Simulation summary

crystal & space group & theory & PBEsol gap of the bands other than f, at the valence in the Hubbard-I limit [eV] \\
\hline
Er2Se2S & Immm & GGA-PBEsol & 0.8 \\
Gd$_{5}$Pd$_{2}$Bi & I4/mcm, no. 140 & GGA-PBEsol & 0.0 \\